Computed values

Formula, Functional, Remark, Result
zinc telluride (100) grown on Sr2ZnN2 (001), r2SCAN+rVV10 with HSE06 band edges, -, valence band offset ΔEv (positive if lower in Sr2ZnN2) -0.14 eV; conduction band offset ΔEc (positive if lower in Sr2ZnN2) 0.27 eV
amorphous SiO2/largely crystalline HfO2 with an oxide layer of 75% Ce and 25% Dy, DFT-r2SCAN, a learned potential made the glass, gate threshold voltage shift -0.391 V; increase in stack thickness 2.899 Å; energy difference ΔE per cation relative to the parent oxide crystal 0.386 eV
aluminum (111)/beryllium oxide (11−20) (wurtzite type), r2SCAN+rVV10, this method failed a lab check: a work of adhesion's change between two substrates, interfacial cleavage energy 0.40 J m-2; interfacial work of adhesion (bounded above by 2γ of the metal) 0.40 J m-2; contact angle 127 deg
iridium triphosphide (110) covered by gallium phosphide (110), r2SCAN+rVV10, -, work of separation (WoS) 1.91 J m-2; shortest distance across the interface 2.18 Å; interface dipole (ID) 0.25 eV
Ni2In3 on AlP(110), DFT-r2SCAN, -, γ_int 1.20 J m-2
CuMnAs (001)/barium peroxide (001) Schottky contact, r2SCAN+rVV10 with HSE06 band edges, this method failed a lab check: a barrier's change between two metals on one substrate, n-type Schottky barrier height 3.12 eV; p-type Schottky barrier height 0.74 eV
silver subfluoride (10-10)/indium monoselenide (0001) (P6_3/mmc) Schottky contact, r2SCAN+rVV10 with HSE06 band edges, this method failed a lab check: a barrier's change between two metals on one substrate, n-type Schottky barrier height -0.23 eV; p-type Schottky barrier height 1.35 eV
dysprosium oxide (110) grown on sodium azide (01-12), r2SCAN+rVV10 with HSE06 band edges, 4f levels left out, valence band offset ΔEv (positive if lower in NaN3) 0.05 eV; conduction band offset ΔEc (positive if lower in NaN3) 0.31 eV